Formula & Case & Functional & Remark & Binding energy E$_b$ of the yttrium 3d5/2 level with respect to the vacuum level of the surface without adsorbates (calibrated to one measured line) [eV] \\
\hline
hydroxylated bixbyite Y$_2$O$_3$(111) substrate with 3.1 × 10¹⁴ bridging OH groups/cm² & surface Y atom (bonded to 6 O, and to Cl of the adsorbate; 1.4 Å below the adsorbate-free surface's top heavy atom) beside the adsorbed product of the step O-H* + TiCl4 → O-TiCl3* + HCl, θ = 0.52 nm⁻² & r2SCAN ΔSCF on r2SCAN+rVV10 geometries & its lab check passed, but had no case like this; its calibration, in a metal, may not carry over; the product may have lower forms; less sure for a transition metal in a compound & 160.57 \\